| crystal | symmetry | theory | result |
|---|---|---|---|
| Bi1 Sb1 Sc4 Te2 | P2/m, No. 10 | r2SCAN+rVV10 | CIELAB lightness L* 66; color coordinate a* 0.00; CIELAB b* -2; C* value in CIELAB color space 2 |
| Ti2MnCoPt2Al2 | P-4m2 | r²SCAN | volume 13.8 A^3/atom |
| Bi1 Mg6 Zn1 | Amm2, No. 38 | r²SCAN | g(E_F) 0.40 per eV per atom |
| Hg1 O4 Re1 | P2₁/c, No. 14 | r2SCAN+rVV10 shifted to the HSE06 gap | refractive index n (λ → ∞) 2.16; high-frequency dielectric constant 4.66; optical constant n at 589 nm 2.25; long-wavelength refractive-index anisotropy 0.112; birefringence Δn at 589 nm 0.144; V_d 16 |
| B10 Na2 O17 Tl2 | C2/c, No. 15 | r²SCAN | r2SCAN band gap before spin-orbit correction 4.69 eV |
| B2 O4 Zn1 | C2/c, No. 15 | r²SCAN | zinc 3d occupation number per atom 10; Zn 3d-band center vs. VBM (occupied states) -4.25 eV; boron 2p occupation number per atom 1.0; B 2p-band center vs. VBM (occupied states) -5.67 eV; oxygen 2p occupation number per atom 5.0; O 2p-band center vs. VBM (occupied states) -3.61 eV |
| Br7 Ta3 Te1 | Cm, No. 8 | r2SCAN+rVV10 | nearest-neighbour bond length d(Ta–Br) 2.55 angstrom; nearest-neighbour bond length d(Ta–Te) 2.70 angstrom |
| As2 Ca1 Mn2 | I4/mmm, No. 139 | r²SCAN | volume 20.4 A^3/atom |
| Au1 Ba2 Pt1 | Fm-3m, No. 225 | r²SCAN | optical dielectric constant (real part, 633 nm) 9.9; imaginary permittivity ε″ at 633 nm 6.6 |
| CmPd₃ | Pm-3m, No. 221 | r²SCAN | Cm 6d PDOS at E_F (states/eV/Cm atom) 0.31; Cm 5f PDOS at E_F (states/eV/Cm atom) 0.038; Pd 4d PDOS at E_F (states/eV/Pd atom) 0.080 |
| Ba3 Bi2 S1 Sr1 | Immm, No. 71 | r2SCAN shifted to the HSE06 gap with spin–orbit coupling | theoretical offset of the absorption onset above the band gap 0.21 eV; direct absorption onset at α = 10 μm⁻¹ 1.39 eV; optical absorption coefficient for vertical transitions at a wavelength of 589 nm 26 per μm; ideal solar conversion efficiency of a 0.5 micron thick PV cell without phonon-assisted absorption 17.3 % |
| HgCdBr2 | R-3m | HSE | theoretical lowest direct bandgap 2.99 eV; bandgap calculated with spin–orbit coupling (SOC) 2.07 eV; theoretical smallest direct gap including spin–orbit coupling (SOC) 2.98 eV |